Simulation summary

Ba₄Te₃Se (space group Pmmm, No. 47) | r2SCAN+rVV10 | electron mass (along b): 0.40 m_e | electron mass (along a): 0.40 m_e | electron mass (along c): 0.41 m_e